Computed values

Compound, Theory, Height of Sb relative to the top atomic plane of the clean surface [Å], Sb displacement from the ideal lattice site [Å], Shortest Sb–Ti distance [Å], Shortest Sb–Si distance [Å], Bader charge on Sb [e], Largest shift in a host atom's position [Å]
Si/Ti-terminated Ti5Si3(0001) with one Si atom 2.6 Å below the surface replaced by Sb, rev-vdW-DF2, -2.55, 0.04, 2.68, 3.05, -1.38, 0.17